We ran PBE on Co₆LiP₄ (space group P6̄m2) (-3% biaxial strain in the (11-20) plane, other dimensions held) and found that its calculated bandgap energy is 0.00 eV. When Ni3In2Bi2 (space group C2/m) is calculated with LDA, the density of states N(E) averaged over approximately E_F ± 0.2 eV is 0.522 states/eV per atom. When sodium thioarsenate (space group I4̄3m) is calculated with PET-OMat-S (machine-learned potential), the ΔE_f is -0.76 eV per atom. We ran PBEsol on HfSnPb₂O₆ (space group P4/mmm) (on the lattice of Pb2SnTiO6) and found that its average nearest-neighbor distance is 2.159 angstrom and its average nearest-neighbor distance at the 6-coordinate Hf site is 2.005 angstrom.